First-principles data

Crystal  Space group  Functional  m<sub>e</sub>* [m_0]
Ba2NdPaAs4  P2/m  r2SCAN+rVV10  0.36
Tl<sub>3</sub>InBr<sub>4</sub>  I4/mmm, tetragonal  r2SCAN+rVV10  0.31
Bi<sub>2</sub>MnScO<sub>6</sub>  C2/c, monoclinic  r2SCAN+U  7.30
Fr<sub>3</sub>H<sub>2</sub>Br  P-3m1, trigonal  r2SCAN+rVV10  0.44
C<sub>4</sub>H<sub>4</sub>CuN<sub>2</sub>O<sub>4</sub>Re  P2<sub>1</sub>/c, monoclinic  r2SCAN+rVV10  2.40
SrMnF4  Cmc21  r2SCAN+U  0.61
Ba3MgTaNbO9  P3m1  r2SCAN meta-GGA  1.10
Cs<sub>2</sub>KAu<sub>3</sub>As<sub>2</sub>  R-3m, rhombohedral  r2SCAN+rVV10  0.67
CsCdPuTe<sub>3</sub>  Cmcm, orthorhombic  r2SCAN+rVV10  4.50
trigonal GeSb<sub>4</sub>Te<sub>7</sub>  -  HSE06+SOC  0.10
MgCrSi<sub>2</sub>O<sub>6</sub>  C2/c, monoclinic  r2SCAN+U  5.20
GdIn<sub>3</sub>S<sub>6</sub>  P2<sub>1</sub>/m, monoclinic  r2SCAN meta-GGA  0.27
Ga<sub>6</sub>SnTe<sub>10</sub>  C2, monoclinic  r2SCAN+rVV10  0.47
SrZnZr<sub>2</sub>N<sub>4</sub>  Cmcm, orthorhombic  r2SCAN meta-GGA  0.59
FrSbBrF<sub>3</sub>  P-1, triclinic  r2SCAN meta-GGA  1.10
Ba<sub>6</sub>Rh<sub>2</sub>AsI<sub>3</sub>  C2/m, monoclinic  r2SCAN+rVV10  1.50